Simulation summary

Q: What does LAK on r2SCAN geometries give for an O atom (bonded to 1 In and 2 Ga; 2.78 Å from the defect) at interstitial H (charge +1; as a hydroxyl; nearest metals Ga at 2.3 Å, Zn at 2.5 Å, In at 2.6 Å, Ga at 2.8 Å and Zn at 3.4 Å) in a-InGaZnO4 (low density, 5.24 g/cc) (remark: such values missed their lab check; a learned potential made the glass; includes a lasting rearrangement of the glass)?
A: The quadrupole coupling C_Q of ¹⁷O is 5.35 MHz.

Task: estimate the HSE06 on r2SCAN geometries result for an O atom (bonded to 3 Ga at 1.86 to 1.97 Å) in amorphous ternary oxide containing indium and gallium in a mole ratio of 1 to 1 (undefected host, quenched structure no. 2) (remark: such values missed their lab check; a learned potential made the glass).
Answer: quadrupole coupling C_Q of ¹⁷O 5.09 MHz

Task: estimate the LAK on r2SCAN geometries result for an O atom (bonded to 3 In and 1 Zn; 3.84 Å from the defect) at interstitial H (charge -1; as a hydroxyl; nearest metals In at 2.4 Å, In at 2.6 Å, In at 2.6 Å, Ga at 2.7 Å and In at 3.0 Å) in amorphous In-Ga-Zn oxide (In:Ga:Zn = 5:1:3) (remark: such values missed their lab check; a learned potential made the glass; the structure isn't a minimum in HSE06; it may ionize in a larger cell; metals trap two of the electrons, and in HSE06 such forms are almost never as stable as charge +1).
Answer: quadrupole coupling C_Q of ¹⁷O -1.71 MHz

Q: What does LAK on r2SCAN geometries give for an O atom (bonded to 3 Ga; 3.14 Å from the defect) at an O vacancy (charge +2; the missing O was bonded to 3 Ga; nearest metals Ga at 1.9 Å, Ga at 2.1 Å, Ga at 2.3 Å, Ga at 3.0 Å and Ga at 3.1 Å) in Ga2O3 in the amorphous state (remark: such values missed their lab check; a learned potential made the glass; includes a lasting rearrangement of the glass)?
A: The quadrupole coupling C_Q of ¹⁷O is 6.13 MHz.

Q: What does DFT (r2SCAN) give for an O atom (bonded to 4 Zn; 3.40 Å from the defect) at an O vacancy (charge +2; the missing O was bonded to 4 Zn; nearest metals Zn at 2.1 Å, Zn at 2.5 Å, Zn at 2.6 Å, Zn at 2.7 Å and Zn at 3.7 Å) in amorphous ternary oxide containing indium and zinc in a mole ratio of 1 to 5 (remark: such values missed their lab check; a learned potential made the glass; includes a lasting rearrangement of the glass)?
A: The quadrupole coupling C_Q of ¹⁷O is -2.59 MHz and the field-gradient asymmetry η is 0.35.

Q: What does LAK on r2SCAN geometries give for an O atom (bonded to 2 In and 2 Ga; 3.90 Å from the defect) at interstitial H (charge +1; as a hydroxyl; nearest metals In at 2.5 Å, In at 2.6 Å, Ga at 2.6 Å, In at 2.6 Å and In at 2.7 Å) in amorphous ternary oxide containing indium and gallium in a mole ratio of 2 to 1 (remark: such values missed their lab check; a learned potential made the glass)?
A: The quadrupole coupling C_Q of ¹⁷O is 1.91 MHz.

Q: What does LAK on r2SCAN geometries give for an O atom (bonded to 1 Ga and 2 Zn; 2.79 Å from the defect) at an O vacancy holding two H (charge +2; as one H on metal and a hydroxyl; the missing O was bonded to 1 In and 3 Zn; nearest metals Zn at 1.7 Å, Zn at 2.2 Å, Zn at 2.2 Å, In at 2.5 Å and Zn at 3.0 Å) in a-In–Ga–Zn–O with cation ratio In:Ga:Zn = 2:1:3 (remark: such values missed their lab check; a learned potential made the glass)?
A: The quadrupole coupling C_Q of ¹⁷O is -3.53 MHz.

Q: What does r2SCAN with semicore states give for an O atom (bonded to 2 In, 1 Ga and 1 Zn at 1.84 to 2.47 Å) in a-In–Ga–Zn–O with cation ratio In:Ga:Zn = 2:1:1 (undefected host, quenched structure no. 1) (remark: such values missed their lab check; a learned potential made the glass)?
A: The quadrupole coupling C_Q of ¹⁷O is 3.88 MHz.

Q: What does DFT (r2SCAN) give for an O atom (bonded to 2 Ga and 1 Zn at 1.83 to 1.96 Å) in amorphous ternary oxide containing gallium and zinc in a mole ratio of 2 to 1 (undefected host, quenched structure no. 1) (remark: such values missed their lab check; a learned potential made the glass)?
A: The quadrupole coupling C_Q of ¹⁷O is 6.51 MHz and the field-gradient asymmetry η is 0.21.

Task: estimate the LAK on r2SCAN geometries result for an O atom (bonded to 1 In and 3 Zn; 2.87 Å from the defect) at an O vacancy (charge +2; the missing O was bonded to 2 In and 2 Zn; nearest metals In at 2.1 Å, Zn at 2.6 Å, Zn at 2.6 Å, In at 2.7 Å and Zn at 3.2 Å) in amorphous ternary oxide containing indium and zinc in a mole ratio of 1 to 3 (remark: such values missed their lab check; a learned potential made the glass; includes a lasting rearrangement of the glass; the sign means little, as η is near 1).
Answer: quadrupole coupling C_Q of ¹⁷O -1.96 MHz

Task: estimate the HSE06 on r2SCAN geometries result for an O atom (bonded to 1 Ga and 2 Zn; 3.94 Å from the defect) at interstitial H (charge -1; as H on metal; nearest metals Ga at 1.6 Å, Zn at 2.0 Å, Zn at 2.8 Å, Zn at 2.9 Å and Zn at 3.1 Å) in amorphous ternary oxide containing gallium and zinc in a mole ratio of 1 to 5 (remark: such values missed their lab check; a learned potential made the glass; usually not the lowest form at this charge; includes a lasting rearrangement of the glass; the sign means little, as η is near 1).
Answer: quadrupole coupling C_Q of ¹⁷O -4.61 MHz

Task: estimate the HSE06 on r2SCAN geometries result for an O atom (bonded to 4 In; 3.48 Å from the defect) at an O vacancy (charge 0; the missing O was bonded to 3 In; nearest metals In at 1.8 Å, In at 2.3 Å, In at 2.3 Å, In at 3.1 Å and In at 3.6 Å) in a-In–Ga–Zn–O with cation ratio In:Ga:Zn = 10:1:1 (remark: such values missed their lab check; a learned potential made the glass; it may ionize in a larger cell).
Answer: quadrupole coupling C_Q of ¹⁷O 1.97 MHz

Q: What does DFT (r2SCAN) give for an O atom (bonded to 2 In and 1 Zn; 3.77 Å from the defect) at an O vacancy (charge +2; the missing O was bonded to 1 In, 1 Ga and 2 Zn; nearest metals Zn at 2.0 Å, Zn at 2.3 Å, In at 2.6 Å, Ga at 2.6 Å and In at 3.3 Å) in amorphous In-Ga-Zn oxide (In:Ga:Zn = 3:1:2) (remark: such values missed their lab check; a learned potential made the glass)?
A: The quadrupole coupling C_Q of ¹⁷O is 5.63 MHz and the field-gradient asymmetry η is 0.45.

Q: What does HSE06 on r2SCAN geometries give for an O atom (bonded to 1 In and 2 Ga at 1.83 to 2.16 Å) in a-In–Ga–Zn–O with cation ratio In:Ga:Zn = 2:3:1 (undefected host, quenched structure no. 1) (remark: such values missed their lab check; a learned potential made the glass; the sign means little, as η is near 1)?
A: The quadrupole coupling C_Q of ¹⁷O is 3.89 MHz.

Task: estimate the LAK on r2SCAN geometries result for an O atom (bonded to 4 Zn; 3.92 Å from the defect) at an O vacancy (charge 0; the missing O was bonded to 2 Ga and 1 Zn; nearest metals Ga at 1.6 Å, Ga at 1.6 Å, Zn at 2.9 Å, Zn at 3.4 Å and Zn at 3.4 Å) in amorphous ternary oxide containing gallium and zinc in a mole ratio of 1 to 2 (remark: such values missed their lab check; a learned potential made the glass; includes a lasting rearrangement of the glass).
Answer: quadrupole coupling C_Q of ¹⁷O 4.19 MHz

Task: estimate the LAK on r2SCAN geometries result for an O atom (bonded to 3 In and 1 Zn; 4.00 Å from the defect) at interstitial H (charge -1; as a hydroxyl; nearest metals Zn at 2.5 Å, Zn at 2.5 Å, Zn at 2.6 Å, Zn at 2.6 Å and In at 2.7 Å) in amorphous ternary oxide containing indium and zinc in a mole ratio of 1 to 2 (remark: such values missed their lab check; a learned potential made the glass; it may ionize in a larger cell; metals trap two of the electrons, and in HSE06 such forms are almost never as stable as charge +1; the sign means little, as η is near 1).
Answer: quadrupole coupling C_Q of ¹⁷O -2.18 MHz

Q: What does DFT (r2SCAN) give for an O atom (bonded to 1 In, 1 Ga and 1 Zn at 1.85 to 2.12 Å) in amorphous In-Ga-Zn oxide (In:Ga:Zn = 1:3:6) (defect-free, quenched sample 3) (remark: such values missed their lab check; a learned potential made the glass)?
A: The quadrupole coupling C_Q of ¹⁷O is 5.68 MHz and the field-gradient asymmetry η is 0.60.

Task: estimate the LAK on r2SCAN geometries result for an O atom (neighbours Ga at 1.86 Å (which has 4 O), Zn at 2.03 Å (4 O), Zn at 2.07 Å (4 O), In at 2.30 Å (4 O); 2.62 Å from the defect) at an O vacancy (charge 0; the missing O was bonded to 1 In, 1 Ga and 2 Zn; nearest metals Ga at 1.6 Å, In at 1.7 Å, Zn at 2.4 Å, Zn at 2.5 Å and Zn at 3.5 Å) in a-In–Ga–Zn–O with cation ratio In:Ga:Zn = 4:1:1 (remark: such values missed their lab check; a learned potential made the glass).
Answer: quadrupole coupling C_Q of ¹⁷O -3.08 MHz and field-gradient asymmetry η 0.57

Task: estimate the r2SCAN with semicore states result for an O atom (bonded to 2 In, 1 Ga and 1 Zn at 1.90 to 2.36 Å) in a-In–Ga–Zn–O with cation ratio In:Ga:Zn = 1:1:4 (undefected host, quenched structure no. 4) (remark: such values missed their lab check; a learned potential made the glass).
Answer: quadrupole coupling C_Q of ¹⁷O -2.92 MHz

Q: What does LAK on r2SCAN geometries give for an O atom (neighbours Ga at 1.84 Å (which has 4 O), Zn at 1.94 Å (4 O), Zn at 1.94 Å (4 O); 2.58 Å from the defect) at an O vacancy holding one H (charge -1; as H on metal; the missing O was bonded to 1 In and 2 Zn; nearest metals Zn at 1.9 Å, Zn at 2.3 Å, Zn at 2.9 Å, In at 2.9 Å and Zn at 3.3 Å) in a-In–Ga–Zn–O with cation ratio In:Ga:Zn = 1:1:2 (remark: such values missed their lab check; a learned potential made the glass; it may ionize in a larger cell; metals trap two of the electrons, and in HSE06 such forms are almost never as stable as charge +1; includes a lasting rearrangement of the glass)?
A: The quadrupole coupling C_Q of ¹⁷O is 3.99 MHz and the field-gradient asymmetry η is 0.55.

Q: What does DFT (r2SCAN) give for an O atom (bonded to 3 Ga; 3.22 Å from the defect) at interstitial H (charge -1; as H on metal; nearest metals In at 1.8 Å, Zn at 2.0 Å, In at 2.8 Å, Ga at 2.9 Å and Zn at 3.2 Å) in a-In–Ga–Zn–O with cation ratio In:Ga:Zn = 1:3:2 (remark: such values missed their lab check; a learned potential made the glass; usually not the lowest form at this charge)?
A: The quadrupole coupling C_Q of ¹⁷O is 5.41 MHz and the field-gradient asymmetry η is 0.12.

Q: What does LAK on r2SCAN geometries give for an O atom (bonded to 4 In; 3.15 Å from the defect) at an O vacancy (charge +2; the missing O was bonded to 3 In; nearest metals In at 2.1 Å, In at 2.5 Å, In at 3.3 Å, In at 3.4 Å and In at 3.5 Å) in In2O3 in the amorphous state (remark: such values missed their lab check; a learned potential made the glass; includes a lasting rearrangement of the glass)?
A: The quadrupole coupling C_Q of ¹⁷O is 2.88 MHz.

Task: estimate the HSE06 on r2SCAN geometries result for an O atom (bonded to 1 In and 2 Ga at 1.81 to 2.18 Å) in amorphous In-Ga oxide (In:Ga = 1:2) (defect-free, quenched sample 2) (remark: such values missed their lab check; a learned potential made the glass).
Answer: quadrupole coupling C_Q of ¹⁷O 6.10 MHz

Task: estimate the DFT (r2SCAN) result for an O atom (bonded to 3 In and 1 Ga; 2.73 Å from the defect) at an O vacancy holding one H (charge -1; as H on metal; the missing O was bonded to 2 In and 2 Ga; nearest metals Ga at 2.0 Å, In at 2.2 Å, In at 2.4 Å, Ga at 2.5 Å and Ga at 3.3 Å) in amorphous ternary oxide containing indium and gallium in a mole ratio of 3 to 1 (remark: such values missed their lab check; a learned potential made the glass; it may ionize in a larger cell; metals trap two of the electrons, and in HSE06 such forms are almost never as stable as charge +1; includes a lasting rearrangement of the glass).
Answer: quadrupole coupling C_Q of ¹⁷O -2.58 MHz and field-gradient asymmetry η 0.63